DFT (r2SCAN) predicts that Nb12CrAl5C6 (space group P-62m) has a modulus of rigidity of 108 GPa and an elastic modulus of 269 GPa.

DFT (r2SCAN) predicts that Nb2Mn3Si (space group P63/mmc) has a modulus of rigidity of 113 GPa and an elastic modulus of 279 GPa.

r2SCAN+rVV10 predicts that BiAl3Te3 (space group R-3m, rhombohedral) has a modulus of rigidity of 13 GPa and an elastic modulus of 32 GPa.

DFT (r2SCAN) gives Cu5MgO8 (space group P21/c) a modulus of rigidity of 51 GPa and an elastic modulus of 133 GPa.

DFT (LDA) predicts that Nb3CrMn2Ge3 (space group Amm2, orthorhombic) has a modulus of rigidity of 103 GPa and an elastic modulus of 266 GPa.

r2SCAN+U gives BaV6O16 (space group P-1, triclinic) a modulus of rigidity of 22 GPa and an elastic modulus of 57 GPa.

DFT (r2SCAN) gives cubic perovskite SrSiO3 a modulus of rigidity of 164 GPa and an elastic modulus of 397 GPa.

DFT (r2SCAN) predicts that Mo4O5 (space group I41/amd, tetragonal) has a modulus of rigidity of 88 GPa and an elastic modulus of 223 GPa.